Simulation summary

Within r2SCAN meta-GGA, Fe3Rh (P4/mmm) is found to have a crystal density of 8.90 g cm⁻³, a decomposition energy (negative if stable) of 12 meV per atom, an atomisation energy per atom of 5.01 eV/atom and a DOS at EF of 0.31 per eV per atom.

rhombohedral MgB9N (R-3m) was studied in r2SCAN meta-GGA, where its heat of formation equals -0.43 eV/atom.

Within HSE06 hybrid DFT, rhombohedral WZrLi2O6 (R3) is found to have a lattice thermal conductivity along the most conductive direction at 300 K from the Boltzmann transport equation with HSE06 of 4.50 W/(m·K).

Within phonons at Γ and the response to a field (r2SCAN), monoclinic Cd4GeSe6 (Cc) is found to have a total (electronic + ionic) dielectric constant passed to AMSET of 11.9 and a ħω_po of 18 meV.

monoclinic TiNaKO3 (C2/c) was studied in HSE06 hybrid DFT, where its static relative permittivity equals 10.7.

Y4In2O (I4/mmm) was studied in r2SCAN meta-GGA, where its heat of formation equals -1.30 eV/atom.

cubic La3Ga5O12 (lanthanum gallium garnet) (Ia-3d) was studied in HSE06 hybrid DFT, where its magnetic moment per atom equals 0.00 μB/atom.

orthorhombic TiGeO4 (Cmmm) was studied in an optimally tuned hybrid with spin-orbit coupling, where its computed band gap Eg equals 3.37 eV.

Within r2SCAN with the coupling to phonons, tetragonal Pt7ScGe2 (I4/mmm) is found to have a γ (r2SCAN) of 7.28 mJ/(mol K²).

ZrAl3-type Pd3Mg was studied in r2SCAN with the coupling to phonons, where its γ (r2SCAN) equals 14.02 mJ/(mol K²).

triclinic Cr4Mn5O12 (P-1) was studied in r2SCAN+U (remark: without scattering by spins), where its a-axis lattice thermal conductivity κ_lat at 300 K (r2SCAN+U, phonon BTE) equals 15.62 W/(m·K), its r2SCAN+U phonon thermal conductivity in the b direction at 300 K from the Boltzmann transport equation equals 15.40 W/(m·K), its κph ∥ c (300 K, BTE, r2SCAN with Hubbard U) equals 15.51 W/(m·K), its lattice thermal conductivity along the most conductive direction at 300 K (BTE, r2SCAN+U) equals 16.43 W/(m·K) and its average lattice thermal conductivity of the isotopically pure crystal at 300 K (BTE, r2SCAN+U) equals 15.38 W/(m·K).

Within r2SCAN meta-GGA, monoclinic RuHo3C4 (C2/m) is found to have a heat of formation of -0.46 eV/atom.

hexagonal Hf5Ge3 (P63/mcm) was studied in the Boltzmann equation for a metal (r2SCAN, scaled by Ziman's formula, with PBEsol's spin-orbit correction), where its phonon contribution to the resistivity at 77 K from Ziman's formula with the r2SCAN functional and any spin-orbit coupling (SOC) correction equals 7.34 μΩ·cm.

Within HSE06 hybrid DFT, monoclinic TaSbO5 (C2/c) is found to have a computed band gap Eg of 4.46 eV.

Within r2SCAN+rVV10, rhombohedral Y4BSe3 (R-3m) is found to have a crystal density of 5.49 g cm⁻³, a decomposition energy (negative if stable) of 121 meV per atom, an atomisation energy per atom of 5.58 eV/atom and a DOS at EF of 0.48 per eV per atom.

Within r2SCAN meta-GGA, orthorhombic Al5FeTc4 (Pmmm) is found to have an elastic shear modulus of 84 GPa and a Young's modulus of 217 GPa.

Within HSE06 hybrid DFT, MgBe2Te3 (Cmc21) is found to have a heat of formation of -0.65 eV/atom.

Within r2SCAN+rVV10, tetragonal AlNaSe2 (I-42d) is found to have a magnetic moment per atom of 0.00 μB/atom.

Within r2SCAN+rVV10, rhombohedral CdPrPO (R-3m) is found to have a bulk modulus of 93 GPa.

Within r2SCAN+U, orthorhombic NiCu2TeO6 (I212121) (remark: without scattering by spins) is found to have an a-axis lattice thermal conductivity κ_lat at 300 K (r2SCAN+U, phonon BTE) of 1.32 W/(m·K), a r2SCAN+U phonon thermal conductivity in the b direction at 300 K from the Boltzmann transport equation of 1.33 W/(m·K), a κph ∥ c (300 K, BTE, r2SCAN with Hubbard U) of 1.38 W/(m·K), a lattice thermal conductivity along the most conductive direction at 300 K (BTE, r2SCAN+U) of 1.38 W/(m·K) and an average lattice thermal conductivity of the isotopically pure crystal at 300 K (BTE, r2SCAN+U) of 1.34 W/(m·K).

monoclinic W2Gd2O9 (P21/c) was studied in r2SCAN+U with independent particles and r2SCAN+U's gap, where absorption reaches 1 per μm, where its E(α = 1 μm⁻¹) equals 3.77 eV.

Al5As3S3 (Pmm2) was studied in r2SCAN meta-GGA, where its r2SCAN-BTE κl ∥ a at 300 K equals 34.15 W/(m·K), its lattice thermal conductivity along the b axis at 300 K (BTE, r2SCAN) equals 12.53 W/(m·K), its lattice thermal conductivity along [001] at 300 K obtained by solving the BTE with r2SCAN force constants equals 19.29 W/(m·K), its phonon mean free path at which the normalized cumulative κL reaches 0.5 (BTE with r2SCAN, T = 300 K) equals 199.6 nm, its κL (avg., isotopically pure, 300 K, r2SCAN-BTE) equals 22.13 W/(m·K) and its relative weight of four-phonon processes in the scattering of heat-conducting phonons at 300 K (r2SCAN Boltzmann transport) equals 11.6 %.

Within r2SCAN+U, tetragonal GaTaO4 (gallium tantalate) (I41md) is found to have an elastic shear modulus of 109 GPa and a Young's modulus of 283 GPa.

Within r2SCAN+U+rVV10, NbVO5 (P4/n) is found to have a bulk modulus of 51 GPa.

orthorhombic AlLa3S6 (Cmc21) was studied in derived from AMSET without the carriers' screening of phonons (r2SCAN's bands fitted to HSE06's, with spin-orbit coupling), and from the phonons' Boltzmann equation (r2SCAN), where its dimensionless figure of merit at 900 K, optimized over hole concentration, with the phonon thermal conductivity scaled from 300 K equals 0.178.

The (10-12) surface of Y10Ge3Si3 (P-62m) was studied in r2SCAN meta-GGA, where its WF equals 3.39 eV.

Within r2SCAN+rVV10, tetragonal In7Ba2Li (P-4m2) is found to have a magnetic moment per atom of 0.00 μB/atom.

Within r2SCAN meta-GGA, tetragonal Ga2InY2(3 1 0) (P4/mbm) is found to have a WF of 3.81 eV.

orthorhombic InCuTeS (I212121) was studied in r2SCAN+rVV10, where its r2SCAN-BTE κl ∥ a at 300 K equals 6.07 W/(m·K), its lattice thermal conductivity along the b axis at 300 K (BTE, r2SCAN) equals 5.79 W/(m·K), its lattice thermal conductivity along [001] at 300 K obtained by solving the BTE with r2SCAN force constants equals 4.57 W/(m·K), its phonon mean free path at which the normalized cumulative κL reaches 0.5 (BTE with r2SCAN, T = 300 K) equals 100.6 nm, its κL (avg., isotopically pure, 300 K, r2SCAN-BTE) equals 5.54 W/(m·K) and its relative weight of four-phonon processes in the scattering of heat-conducting phonons at 300 K (r2SCAN Boltzmann transport) equals 19.5 %.

hexagonal GaZn2Pt (P63/mmc) was studied in r2SCAN meta-GGA, where its computed band gap Eg equals 0.00 eV.

Pr2C2H (C2/m) was studied in r2SCAN meta-GGA, where its heat of formation equals -0.41 eV/atom.

Within r2SCAN meta-GGA, cubic pyrochlore calcium pyrotantalate is found to have a crystal density of 6.48 g cm⁻³, a decomposition energy (negative if stable) of 15 meV per atom and an atomisation energy per atom of 6.95 eV/atom.